We ran DFT-HSE06 on Be2MgCdSe4 (I-4) and found that its wavenumber of the lowest-lying optical phonon at the Brillouin zone centre (negative if imaginary) is 77.97 cm-1.
When AlSc3GaN5 (R3m) is calculated with DFT-PBEsol, the wavenumber of the lowest-lying optical phonon at the Brillouin zone centre (negative if imaginary) is 103.9 cm-1 and the κL perpendicular to c at 300 K is 9.199 W m-1 K-1.
We ran PET-MAD-S 1.6 (machine-learned potential) on Zn5STe4 (R3m) (+3.38% shear strain between [11-20] and [0001]) and found that its wavenumber of the lowest-lying optical phonon at the Brillouin zone centre (negative if imaginary) is 31.51 cm-1.
We ran MACE-MPA-0+D3(BJ) (machine-learned potential) on TiZrSnS6 (Cm) and found that its wavenumber of the lowest-lying optical phonon at the Brillouin zone centre (negative if imaginary) is -32.39 cm-1.